Computed values

We ran r2SCAN shifted to the HSE06 gap on TcNaF5 (C2/c) and found that its long-wavelength limit of the optical refractive index n∞ is 1.52, its ε∞ is 2.32, its refractive index n (λ = 589 nm) is 1.54, its birefringence in the long-wavelength limit is 0.052, its Δn(589 nm) is 0.048 and its V-number is 38.
We ran r2SCAN shifted to the HSE06 gap on Zn4AsNI2 (I-4) and found that its long-wavelength limit of the optical refractive index n∞ is 2.49, its ε∞ is 6.19, its refractive index n (λ = 589 nm) is 2.71, its birefringence in the long-wavelength limit is 0.085, its Δn(589 nm) is 0.140 and its photon energy at which the direct absorption coefficient reaches 1 μm⁻¹ is 2.25 eV.
When LiCa4B3N6 (Im-3m) is calculated with r2SCAN shifted to the HSE06 gap, the long-wavelength limit of the optical refractive index n∞ is 2.03, the ε∞ is 4.11, the refractive index n (λ = 589 nm) is 2.09, the V-number is 25, the photon energy at which the direct absorption coefficient reaches 1 μm⁻¹ is 4.54 eV and the calculated excess of the optical onset over the energy gap is 1.20 eV.
When NpPbF6 (Fm-3m) is calculated with r2SCAN shifted to the HSE06 gap, the long-wavelength limit of the optical refractive index n∞ is 1.46, the ε∞ is 2.13, the refractive index n (λ = 589 nm) is 1.47, the V-number is 50, the photon energy at which the direct absorption coefficient reaches 1 μm⁻¹ is 6.36 eV and the calculated excess of the optical onset over the energy gap is 2.11 eV.
We ran r2SCAN shifted to the HSE06 gap on CaKAsO4 (Cmcm) and found that its long-wavelength limit of the optical refractive index n∞ is 1.67, its ε∞ is 2.78, its refractive index n (λ = 589 nm) is 1.68, its birefringence in the long-wavelength limit is 0.033, its Δn(589 nm) is 0.034 and its V-number is 56.
We ran r2SCAN+rVV10 shifted to the HSE06 gap on Ag2MnGeTe4 (I-42m) and found that its long-wavelength limit of the optical refractive index n∞ is 3.23, its ε∞ is 10.4, its refractive index n (λ = 589 nm) is 3.00, its birefringence in the long-wavelength limit is 0.134, its Δn(589 nm) is 0.168 and its photon energy at which the direct absorption coefficient reaches 1 μm⁻¹ is 0.79 eV.
We ran r2SCAN shifted to the HSE06 gap on PdZnLa2O6 (R-3) and found that its long-wavelength limit of the optical refractive index n∞ is 2.46, its ε∞ is 6.07, its refractive index n (λ = 589 nm) is 2.62, its birefringence in the long-wavelength limit is 0.076, its Δn(589 nm) is 0.085 and its V-number is 11.
When Fe3ZnCs2F12 (C2/m) is calculated with r2SCAN+U shifted to the HSE06 gap, the long-wavelength limit of the optical refractive index n∞ is 1.58, the ε∞ is 2.48, the refractive index n (λ = 589 nm) is 1.58, the birefringence in the long-wavelength limit is 0.078, the Δn(589 nm) is 0.036 and the photon energy at which the direct absorption coefficient reaches 1 μm⁻¹ is 1.25 eV.
When RbSnP2S7 (C2) is calculated with r2SCAN+rVV10 shifted to the HSE06 gap, the long-wavelength limit of the optical refractive index n∞ is 2.82, the ε∞ is 7.94, the refractive index n (λ = 589 nm) is 2.78, the birefringence in the long-wavelength limit is 0.633, the Δn(589 nm) is 0.374 and the photon energy at which the direct absorption coefficient reaches 1 μm⁻¹ is 0.71 eV.
We ran r2SCAN+U shifted to the HSE06 gap on VNiNa2F7 (Imma) and found that its long-wavelength limit of the optical refractive index n∞ is 1.46, its ε∞ is 2.12, its refractive index n (λ = 589 nm) is 1.47, its birefringence in the long-wavelength limit is 0.012, its Δn(589 nm) is 0.012 and its V-number is 66.
We ran r2SCAN shifted to the HSE06 gap on RuInRa2O6 (Fm-3m) and found that its long-wavelength limit of the optical refractive index n∞ is 2.35, its ε∞ is 5.51, its refractive index n (λ = 589 nm) is 2.51, its photon energy at which the direct absorption coefficient reaches 1 μm⁻¹ is 2.74 eV, its calculated excess of the optical onset over the energy gap is 0.25 eV and its photon energy at which the direct absorption coefficient reaches 10 μm⁻¹ is 2.92 eV.
When Na2TiB2O6 (C2/m) is calculated with r2SCAN shifted to the HSE06 gap, the long-wavelength limit of the optical refractive index n∞ is 1.84, the ε∞ is 3.39, the refractive index n (λ = 589 nm) is 1.89, the birefringence in the long-wavelength limit is 0.171, the Δn(589 nm) is 0.195 and the V-number is 24.
We ran r2SCAN shifted to the HSE06 gap on SrMgSnP2O8 (P-1) and found that its long-wavelength limit of the optical refractive index n∞ is 1.72, its ε∞ is 2.95, its refractive index n (λ = 589 nm) is 1.75, its birefringence in the long-wavelength limit is 0.038, its Δn(589 nm) is 0.047 and its V-number is 32.
We ran r2SCAN+U shifted to the HSE06 gap on SrFe2F6 (C2/m) and found that its long-wavelength limit of the optical refractive index n∞ is 1.48, its ε∞ is 2.19, its refractive index n (λ = 589 nm) is 1.49, its birefringence in the long-wavelength limit is 0.013, its Δn(589 nm) is 0.014 and its V-number is 70.
We ran r2SCAN shifted to the HSE06 gap on GeIrSe (P2_1) and found that its long-wavelength limit of the optical refractive index n∞ is 3.97, its ε∞ is 15.7, its refractive index n (λ = 589 nm) is 4.57, its birefringence in the long-wavelength limit is 0.156, its Δn(589 nm) is 0.315 and its photon energy at which the direct absorption coefficient reaches 1 μm⁻¹ is 1.55 eV.
When BaMo3B4O12 (C2) is calculated with r2SCAN+U shifted to the HSE06 gap, the long-wavelength limit of the optical refractive index n∞ is 2.02, the ε∞ is 4.08, the refractive index n (λ = 589 nm) is 2.00, the birefringence in the long-wavelength limit is 0.112, the Δn(589 nm) is 0.102 and the photon energy at which the direct absorption coefficient reaches 1 μm⁻¹ is 1.16 eV.